reaction CH* → C* + H* on Ni/Si-terminated NiSi(111) precovered with 7.8 Si per nm², periodic surface cell of 1.16 square nanometres by rev-vdW-DF2 (remark: this method missed its lab check on clean surfaces' barriers; the surface itself rearranges) => activation barrier from the adsorbed reactant 2.07 eV, reverse activation barrier from the separately adsorbed products 1.55 eV
elementary step Al(CH3O)I2* + * → Al(CH3O)I* + I* on Al3Ta(110) with Al termination by RPBE//rev-vdW-DF2 => activation barrier from the adsorbed reactant 0.36 eV, energy of the transition state relative to the gas-phase reactant -1.58 eV
decomposition of surface-bound AlHI2 to surface-bound AlHI and iodine adatom on Mo(110) by r²SCAN+rVV10//rev-vdW-DF2 (remark: the same calculation in rev-vdW-DF2 missed its lab check; a bond is so stretched that an adsorbate may be little more than its pieces) => activation barrier from the adsorbed reactant 0.22 eV
the reaction Cu(iPr-amd)* → Cu(CH3CH(CH3)NC(CH3)NC(CH3)CH3)* + H* on Cu(111), iPr-amd: N,N'-diisopropylacetamidinate by RPBE//rev-vdW-DF2 => activation barrier from the adsorbed reactant 0.73 eV, energy of the transition state relative to the gas-phase reactant -0.45 eV
cyclo[C(CH2CH3)CH2CH2CH2CH2CH]_ads → cyclo[C(CH2CH3)CH2CH2CH2CHCH]_ads + H_ads at the ruthenium (0001) surface by r²SCAN+rVV10//rev-vdW-DF2 (remark: the same calculation in rev-vdW-DF2 missed its lab check) => activation barrier from the adsorbed reactant 0.12 eV, energy of the transition state relative to the gas-phase reactant -1.81 eV
CH2NH* → CH2* + NH* on Si-terminated CoSi2(111) by RPBE//rev-vdW-DF2 (remark: the barrier may be too low, as DFT didn't follow the whole path) => activation barrier from the adsorbed reactant 1.12 eV, energy of the transition state relative to the gas-phase reactant 0.23 eV
CH4* dissociation to CH3* + H* on CH3C/Ir(111) with 5.8 CH3C species/nm², periodic surface cell of 1.03 square nanometres by r²SCAN+rVV10//rev-vdW-DF2 (remark: the same calculation in rev-vdW-DF2 missed its lab check on clean surfaces' barriers) => activation barrier from the adsorbed reactant 0.88 eV, reverse activation barrier from the separately adsorbed products 0.87 eV, energy of the transition state relative to the gas-phase reactant 0.62 eV, energy of the transition state less that on the clean surface, both relative to the gas 0.30 eV
the reaction CH2CH2OH* → CH2CHOH* + H* on W(110) by r²SCAN+rVV10//rev-vdW-DF2 (remark: the same calculation in rev-vdW-DF2 missed its lab check) => activation barrier from the adsorbed reactant 0.26 eV